Within HSE06, Al on Si's site next to interstitial Na in α-quartz SiO2 [P3221] (charge +1, spin 1/2, about C1 symmetry, nucleus: O with 1 Si at 1.68 Å and 1 Al at 1.81 Å, with the most spin) (remark: HSE06, which gave the structure, may spread the hole too far) is found to have an isotropic ¹⁷O hyperfine coupling a of -42.6 MHz, an axial ¹⁷O hyperfine coupling b (A∥ = a + 2b) of -101 MHz, a quadrupole coupling eQVzz/h of ¹⁷O of -10.1 MHz, a field-gradient asymmetry η of 0.71, a net spin on the atom (in its Voronoi cell) of 0.645 electrons and a net s spin on the atom (in its PAW sphere) of 0.010 electrons.
Ni on C's site in C [Fd-3m] (charge -1, spin 3/2, about Td symmetry, nucleus: C with 3 C at 1.50 Å and 1 Ni at 1.77 Å, 1.77 Å from the atom with the most spin, mean of 4 alike) was studied in PBEsol on HSE06 geometries, where its isotropic ¹³C hyperfine coupling a equals 8.98 MHz, its axial ¹³C hyperfine coupling b (A∥ = a + 2b) equals 10.5 MHz and its net spin on the atom (in its Voronoi cell) equals 0.256 electrons.
Within harmonic transition-state theory on RPBE//rev-vdW-DF2, the reaction cyclo[CCCHCHCH]* → CHCHCHCC* on Al/Cu-terminated η2-CuAl(001) (axes b < c < a) (remark: the surface itself rearranges) is found to have a log10 of the backward rate constant in s⁻¹ (300 °C) of 9.8.
An In atom (bonded to 4 O; to 5 O without the defect; 2.69 Å from the defect) at an O vacancy holding one H (charge +1; as H on metal; the missing O was bonded to 2 In and 1 Ga; nearest metals Ga at 2.0 Å, In at 2.3 Å, In at 2.7 Å, Zn at 3.7 Å and Ga at 3.8 Å) in amorphous In-Ga-Zn oxide (In:Ga:Zn = 10:1:1) was studied in r²SCAN (remark: not checked against measurements; a learned potential made the glass; without the cell's charged background, about 0.2 eV higher per unit of positive charge; with the core hole its sign may differ), where its initial-state In 1s binding-energy shift (relative to its element's mean in the defect-free film) equals 0.38 eV and its initial-state In 1s binding-energy shift (relative to the same atom without the defect) equals 0.30 eV.
A free-standing 0.96 nm diameter [110] nanowire of Al3Zr [I4/mmm] (D023 structure, 24 atoms per repeat, as Al18Zr6) was studied in RPBE on rescaled r2SCAN geometries (remark: functionals differ widely on its moments), where its largest atomic magnetic moment equals 0.00 μB.
Within DD-PBE0 on HSE06 geometries, Mg on Al's site next to Zn on Al's site in α-Al2O3 [R-3c] (charge -1, spin 1/2, about C1 symmetry, nucleus: Mg with 6 O at 1.93 to 2.09 Å, part of the defect, 1.98 Å from the atom with the most spin) (remark: HSE06, which gave the structure, may spread the hole too far; the sign means little, as η is near 1) is found to have a quadrupole coupling eQVzz/h of ²⁵Mg of 4.45 MHz.
O interstitial in 2:3:1 (In:Ga:Zn) amorphous In-Ga-Zn oxide (at a site where it rests at charge 0 as a peroxide ion, with O bonded to Ga at 2.09 Å, In at 2.26 Å, In at 2.42 Å, and O bonded to In at 2.18 Å, In at 2.28 Å) was studied in r²SCAN (remark: a learned potential made the glass; not checked against measurements, and a related check on crystals missed; one site in one model; includes a lasting rearrangement of the glass), where its transition level above valence band (0/-2) equals 0.69 eV.
Within harmonic transition-state theory on r2SCAN+rVV10//rev-vdW-DF2, the reaction Pt(PF3)* → Pt* + PF3* on Si-terminated PtSi(011) (axes b < a < c) precovered with 10.1 Si per nm² (1.58 nm² cell) (remark: the same calculation in rev-vdW-DF2 missed its lab check on clean surfaces' barriers; the surface itself rearranges; the saddle has no imaginary mode on a rigid slab) is found to have a log10 of the backward rate constant in s⁻¹ (300 °C, per site at unit coverages) of 4.7.
The band of the antisymmetric Hf-O stretch of O bonded to three Hf and Mo (mixed with the Hf-O stretch of O bonded to Hf and Mo; Mo-O stretch of O bonded to three Hf and Mo; one mode per cell) at the reacting site before the step O-MoO2Cl* + H2O → O-MoO2(OH)* + HCl (earlier: MoO2Cl2 binds at O-H and loses Cl as HCl) on hydroxylated m-HfO2(-111) with 2.3 terminal and 2.3 bridging OH groups per nm² (1.3 nm² cell) was studied in rev-vdW-DF2, where its mean length of the stretching bonds equals 2.170 Å.
Within G0W0@ωB97X-D3(BJ)//ωB97X-D3(BJ), gaseous GaCl3(NHMe2) (name: trichloro(dimethylamine)gallium) (remark: not checked against measurements) is found to have a binding energy of occupied level 2 (counted from the highest, with levels of like energy grouped) of 11.4 eV, a binding energy of occupied level 3 (counted from the highest, with levels of like energy grouped) of 11.5 eV, a binding energy of occupied level 4 (counted from the highest, with levels of like energy grouped) of 11.5 eV, a binding energy of occupied level 5 (counted from the highest, with levels of like energy grouped) of 12.7 eV, a binding energy of occupied level 6 (counted from the highest, with levels of like energy grouped) of 12.8 eV and a binding energy of occupied level 7 (counted from the highest, with levels of like energy grouped) of 14.8 eV.
Within r²SCAN, a copper dopant on a silicon site in 3C-SiC [F-43m] (net spin 3 μB at charge 0 and 2 μB at charge -1) (remark: the spin is unsure) is found to have a mass-weighted displacement ΔQ between the charge states (0/-1) of 0.77 amu^½ Å and a largest displacement of an atom between the charge states (0/-1) of 0.06 Å.
Within PBEsol ΔSCF on r2SCAN geometries, an aluminum antisite on the arsenic site in Al1 As1 (charge +4, atom: As with 5 Al at 2.47 to 2.64 Å, 2.6 Å from the defect) (remark: such values missed their lab check; one k-point can split like atoms by about 0.3 eV) is found to have a core-level As 3d binding-energy shift (relative to the perfect crystal) of 1.50 eV.
A potassium dopant on a titanium site in Si1 Ti1 [Pnma] was studied in optB86b-vdW on r2SCAN geometries (remark: not checked against measurements), where its solution energy (against bulk K and bulk Ti) equals 5.70 eV.
Within LAK on r2SCAN geometries, Be-substituted SiGe (F-43m, Si-site dopant fraction 6.25%, dopant concentration 1.5×10²¹ cm⁻³) (ordered alloy, periodic array of neutral dopants, at the undoped r2SCAN lattice, no spin-orbit coupling) (remark: the same calculation in HSE06 missed its lab check) is found to have a calculated change in the band gap (undoped host with as many holes in jellium) of 0.059 eV, an optical effective mass (undoped host with as many holes in jellium) of 0.410 m_e and a unscreened plasma energy (undoped host with as many holes in jellium) of 3.14 eV.
Mg-substituted wurtzite ZnS (41.7% cation-site substitution) (stress-free, one quasi-random Zn28Mg20S48 cell, uniform polarization reversal through the layered hexagonal structure) was studied in PBEsol (remark: the same calculation in r2SCAN+rVV10 missed its lab check; real films switch at far lower fields), where its intrinsic coercive field from the path's steepest slope (forward) equals 26.9 MV/cm and its intrinsic coercive field from the path's steepest slope (backward) equals 27.0 MV/cm.
Within harmonic transition-state theory on optB88-vdW//rev-vdW-DF2, the reaction Ru(tmm)(CO)3* → Ru(CH2C(CH)CH2)(CO)3* + H* on Ru(10-15) precovered with 8.9 CO per nm² (1.69 nm² cell, tmm: trimethylenemethane) (remark: the same calculation in rev-vdW-DF2 missed its lab check on clean surfaces' barriers; an adsorbed state may be short-lived; may be too fast, as any rise to the separated fragments isn't counted) is found to have a log10 of the forward rate constant in s⁻¹ (200 °C) of 2.0, a log10 of the forward rate constant in s⁻¹ (300 °C) of 4.0 and a log10 of the forward rate constant in s⁻¹ (400 °C) of 5.4.
The V_Ti–Br complex in N1 Ti2 [P42/mnm] (Br next to 4 N and 5 Ti, including the vacancy's formation, Br taken from Br2 gas, removed Ti referred to the pure element) was studied in PBEsol on rescaled r2SCAN geometries (remark: not checked against measurements), where its solution energy (without zero-point energy) equals 4.07 eV and its solution energy (with zero-point energy from r2SCAN) equals 4.09 eV.
Within r²SCAN, Cl on O's site in amorphous In-Zn oxide (In:Zn = 2:1) (mean over sites) (remark: a learned potential made the glass; not checked against measurements; the sites that gave a value needn't be typical; some of the neutral vacancies are shallow in r2SCAN, and may ionise in a larger cell) is found to have a Fermi level, counted upwards from the conduction band minimum, at which the ion takes two electrons and parts into a neutral O vacancy and a distant ion (charge +1) of 0.99 eV.
Within r2SCAN+rVV10 + spin-orbit coupling, 1T-HfSe2 (monolayer, free-standing), defect: N adatom (remark: the same atoms are lower as another defect; such values missed their lab check) is found to have a transition level above valence band (+1/0) of -0.10 eV, a transition level below conduction band (+1/0) of 0.88 eV and a transition level relative to the vacuum level (+1/0) of -5.81 eV.
a complex of a Si vacancy and 4 added H near the a-SiO2/a-InGaZnO4 interface (1.8 Å into the amorphous SiO2 from interface 1) was studied in TASK (remark: one site in one model; the same calculation in HSE06 missed its lab check), where its transition level above valence band of amorphous InGaZnO4 (+1/0) equals 0.01 eV.
Within transition-state theory on rev-vdW-DF2//r2SCAN+rVV10, the reaction N2H4 → NHNH2* + H* (dissociative adsorption) on clean w-ZnO(10-10) (1.34 nm² cell) (remark: r2SCAN+rVV10 missed its lab check on barriers; a lower path may exist) is found to have a log10 of the rate constant of crossing the barrier in s⁻¹ (from the adsorbed state, 100 °C) of 5.1, a log10 of the rate constant of crossing the barrier in s⁻¹ (from the adsorbed state, 200 °C) of 6.8, a log10 of the rate constant of crossing the barrier in s⁻¹ (from the adsorbed state, 300 °C) of 7.9 and a log10 of the rate constant of crossing the barrier in s⁻¹ (from the adsorbed state, 400 °C) of 8.7.
Within r²SCAN, an O atom (bonded to 2 Ga and 1 Zn; 2.86 Å from the defect) at an O vacancy with one H 2.9 Å away (charge -1; as H on metal; the missing O was bonded to 3 Ga; the metals nearest to the vacant site are Ga at 1.6 Å, Ga at 1.6 Å, Ga at 2.1 Å, Ga at 3.4 Å and Ga at 3.4 Å) in non-crystalline Ga-Zn oxide of metal composition Ga:Zn = 5:1 (remark: such values missed their lab check; a learned potential made the glass; metals trap two of the electrons) is found to have a quadrupole coupling C_Q of ¹⁷O of 5.59 MHz and a field-gradient asymmetry η of 0.39.
polar o-phase Hf0.5Zr0.5O2 (Pca21, No. 29) with Se at an anion-site fraction of 3.12% (stress-free, one quasi-random Hf16Zr16O62Se2 cell, lowest unconstrained path found for polarization reversal in 32 formula units) was studied in r²SCAN (remark: not checked against measurements; the path passes a structure below both polar states), where its switching barrier equals 24.5 meV per formula unit.
layered hexagonal (held flat) AlN with Mg on 25% of the cation sites and Zr on 25% of the cation sites, with the dopants filling adjacent basal planes in turn (stress-free, Al24Mg12Zr12N48 cell) was studied in LDA (remark: not checked against measurements), where its energy relative to the wurtzite phase equals -11.0 meV per formula unit.